{"formula": "C22H14N2O2S", "sg": "C2/c", "case": "+1.6% biaxial strain in the (100) plane", "xc": "rVV10", "remark": "doubtful", "harmonic mean of the directional hole effective masses [mₑ]": 6.321}
{"formula": "Ti₃Pt₃Ge₂Si", "sg": "Imm2, no. 44", "case": "(001) in-plane biaxial strain of +0.8%", "xc": "DFT-PBEsol", "harmonic mean of the directional hole effective masses [mₑ]": 0.730, "E(ε) − E(0) [meV/atom]": 1.274, "⟨σ_∥⟩ (tension positive) [GPa]": 1.580}
{"formula": "hexagonal Y₂O₃", "sg": "P3̄m1, no. 164", "case": "uniaxial strain ε = -3.6% along [11̄00]", "xc": "TM", "harmonic mean of the directional hole effective masses [mₑ]": 0.908}
{"formula": "RuCuC₅N₆O", "sg": "I4mm, no. 107", "xc": "LAK", "remark": "doubtful", "harmonic mean of the directional hole effective masses [mₑ]": 4.205}